First-principles data

We ran B2GP-PLYP-D3(BJ)//ωB97X-D3(BJ) on the gas-phase dissociative ionization e⁻ + Ti(OMe)3(SMe) → Ti(OMe)3 + SMe⁺ + 2 e⁻ (remark: not checked against measurements) and found that its thermochemical threshold E_th(0 K) is 12.16 eV.

We ran B2GP-PLYP-D3(BJ)//ωB97X-D3(BJ) on the gas-phase DI channel e⁻ + AsOCl → 2e⁻ + AsCl⁺ + O (remark: not checked against measurements) and found that its thermochemical threshold E_th(0 K) is 14.11 eV.

When the gas-phase dissociative ionization e⁻ + Ru(allyl)(CO)3 → Ru(allyl)(CO)2⁺ + CO + 2 e⁻ is calculated with ωB97M-V//ωB97X-D3(BJ) (remark: not checked against measurements; far from the other functionals), the thermochemical threshold E_th(0 K) is 8.22 eV.

When the gas-phase dissociative electron attachment e⁻ + GaMe2(OPh) → GaMe2⁻ + OPh is calculated with r²SCAN-D4//ωB97X-D3(BJ) (remark: not checked against measurements), the thermochemical threshold E_th(0 K) is 2.42 eV.

We ran B2GP-PLYP-D3(BJ)//ωB97X-D3(BJ) on the process HfOBr2(g) + e⁻ → HfOBr(g) + Br⁺(g) + 2e⁻ (remark: not checked against measurements) and found that its thermochemical threshold E_th(0 K) is 16.01 eV.

We ran r²SCAN-D4//ωB97X-D3(BJ) on the gas-phase dissociative ionization e⁻ + SnF2(OH)2 → SnF(OH)2⁺ + F + 2 e⁻ (remark: not checked against measurements) and found that its thermochemical threshold E_th(0 K) is 13.39 eV.

When the dissociative attachment of a free electron to MoF4(NH2) (gas phase, products MoF3(NH2)⁻ and F) is calculated with r²SCAN-D4//ωB97X-D3(BJ) (remark: not checked against measurements), the thermochemical threshold E_th(0 K) is 3.50 eV.

We ran B2GP-PLYP-D3(BJ)//ωB97X-D3(BJ) on the gas-phase ion-pair formation e⁻ + Hf(OMe)3(SMe) → Hf(OMe)3⁺ + SMe⁻ + e⁻ (remark: not checked against measurements) and found that its thermochemical threshold E_th(0 K) is 8.11 eV.

We ran B2GP-PLYP-D3(BJ)//ωB97X-D3(BJ) on NH2⁻ formation from SiH(NH2)3 by gas-phase DEA with loss of neutral SiH(NH2)2 (remark: not checked against measurements) and found that its thermochemical threshold E_th(0 K) is 4.03 eV.

We ran CCSD(T)//ωB97X-D3(BJ) on the gas-phase dissociative ionization e⁻ + CuCl(CNMe) → Cu(CNMe)⁺ + Cl + 2 e⁻ (CNMe: methyl isocyanide) (remark: not checked against measurements) and found that its thermochemical threshold E_th(0 K) is 10.74 eV.

When the reaction ZnH(CH=CH2)(g) + e⁻ → ZnH(g) + C2H3⁻(g) is calculated with r²SCAN-D4//ωB97X-D3(BJ) (remark: not checked against measurements), the thermochemical threshold E_th(0 K) is 2.75 eV.

We ran B2GP-PLYP-D3(BJ)//ωB97X-D3(BJ) on the dissociative attachment of a free electron to ScHCl2 (gas phase, products ScHCl⁻ and Cl) (remark: not checked against measurements) and found that its thermochemical threshold E_th(0 K) is 4.32 eV.

When the electron-induced ion-pair dissociation of gaseous Ru(CO)4(N2) into CO⁺ and Ru(CO)3(N2)⁻ is calculated with ωB97M-V//ωB97X-D3(BJ) (remark: not checked against measurements; far from the other functionals), the thermochemical threshold E_th(0 K) is 13.98 eV.

We ran CCSD(T)//ωB97X-D3(BJ) on the gas-phase dissociative electron attachment e⁻ + Ru(allyl)I → Ru(allyl)⁻ + I (remark: not checked against measurements; a ground state's spin is unsure; lacks the spin-orbit correction) and found that its thermochemical threshold E_th(0 K) is 2.81 eV.

We ran B2GP-PLYP-D3(BJ)//ωB97X-D3(BJ) on the gas-phase dissociative electron attachment e⁻ + HfEtCl3 → HfCl3 + C2H5⁻ (remark: not checked against measurements) and found that its thermochemical threshold E_th(0 K) is 3.53 eV.

We ran CCSD(T)//ωB97X-D3(BJ) on the gas-phase DI channel e⁻ + MoSCl2 → 2e⁻ + MoCl2⁺ + S (remark: not checked against measurements; some of this molecule's thresholds have a large triples correction) and found that its thermochemical threshold E_th(0 K) is 13.30 eV.

We ran ωB97M-V//ωB97X-D3(BJ) on the gas-phase dissociative ionization e⁻ + AsF2Cl → AsFCl + F⁺ + 2 e⁻ (remark: not checked against measurements) and found that its thermochemical threshold E_th(0 K) is 22.16 eV.

We ran ωB97M-V//ωB97X-D3(BJ) on the gas-phase DI channel e⁻ + GeOF2 → 2e⁻ + GeF2⁺ + O (remark: not checked against measurements; unsure, as CCSD(T) disagrees) and found that its thermochemical threshold E_th(0 K) is 14.27 eV.

We ran B2GP-PLYP-D3(BJ)//ωB97X-D3(BJ) on the gas-phase dissociative electron attachment e⁻ + BCl3(OMe2) → BCl2(OMe2) + Cl⁻ (remark: not checked against measurements) and found that its thermochemical threshold E_th(0 K) is 1.36 eV.

When the gas-phase dissociative ionization e⁻ + AlBr3(NCMe) → AlBr2(NCMe)⁺ + Br + 2 e⁻ (NCMe: acetonitrile) is calculated with ωB97M-V//ωB97X-D3(BJ) (remark: not checked against measurements), the thermochemical threshold E_th(0 K) is 10.09 eV.

We ran r²SCAN-D4//ωB97X-D3(BJ) on the gas-phase ion-pair formation e⁻ + AcOnBu → nBu⁺ (rearranged) + OAc⁻ + e⁻ (parent molecule: butyl acetate) (remark: not checked against measurements) and found that its thermochemical threshold E_th(0 K) is 7.50 eV.

We ran ωB97M-V//ωB97X-D3(BJ) on the gas-phase dissociative ionization e⁻ + RhH(chd) → Rh(chd)⁺ + H + 2 e⁻ (chd: 1,3-cyclohexadiene) (remark: not checked against measurements) and found that its thermochemical threshold E_th(0 K) is 8.76 eV.

When the process SnH(NH2)2(g) + e⁻ → Sn(NH2)2(g) + H⁺(g) + 2e⁻ is calculated with ωB97M-V//ωB97X-D3(BJ) (remark: not checked against measurements), the thermochemical threshold E_th(0 K) is 14.50 eV.

When the gas-phase dissociative electron attachment e⁻ + Rh(MeCp)(C2H4) → Rh(C2H4) + MeCp⁻ is calculated with ωB97M-V//ωB97X-D3(BJ) (remark: not checked against measurements), the thermochemical threshold E_th(0 K) is 1.53 eV.

When the gas-phase dissociative electron attachment e⁻ + BrF5 → BrF4 + F⁻ is calculated with ωB97M-V//ωB97X-D3(BJ) (remark: not checked against measurements), the thermochemical threshold E_th(0 K) is -0.94 eV.

When the electron-induced dipolar dissociation of gaseous InF2(OH) into InF2⁺ and OH⁻ is calculated with CCSD(T)//ωB97X-D3(BJ) (remark: not checked against measurements), the thermochemical threshold E_th(0 K) is 10.72 eV.

When the gas-phase dissociative electron attachment e⁻ + AlMe2(OEt) → AlMe(OEt)⁻ + CH3 is calculated with PBE0-D3(BJ)//ωB97X-D3(BJ) (remark: not checked against measurements), the thermochemical threshold E_th(0 K) is 2.36 eV.

We ran PBE0-D3(BJ)//ωB97X-D3(BJ) on the gas-phase dissociative electron attachment e⁻ + SiCl4(NHMe2) → SiCl3(NHMe2)⁻ (as loosely held pieces) + Cl (remark: not checked against measurements) and found that its thermochemical threshold E_th(0 K) is 1.55 eV.

We ran PBE0-D3(BJ)//ωB97X-D3(BJ) on the gas-phase ion-pair formation e⁻ + C2F5COF → C2F5⁺ + FCO⁻ (much stretched) + e⁻ (parent molecule: pentafluoropropionyl fluoride) (remark: not checked against measurements) and found that its thermochemical threshold E_th(0 K) is 10.77 eV.

We ran PBE0-D3(BJ)//ωB97X-D3(BJ) on the gas-phase ion-pair dissociation e⁻ + GaF2Cl → GaF2⁺ + Cl⁻ + e⁻ (remark: not checked against measurements) and found that its thermochemical threshold E_th(0 K) is 9.83 eV.

We ran r²SCAN-D4//ωB97X-D3(BJ) on the gas-phase DI channel e⁻ + GaH2F → 2e⁻ + GaH2⁺ + F (remark: not checked against measurements) and found that its thermochemical threshold E_th(0 K) is 12.78 eV.

When the gas-phase dissociative electron attachment e⁻ + RuH(PF3)2 → RuH(PF3) + PF3⁻ is calculated with r²SCAN-D4//ωB97X-D3(BJ) (remark: not checked against measurements), the thermochemical threshold E_th(0 K) is 2.02 eV.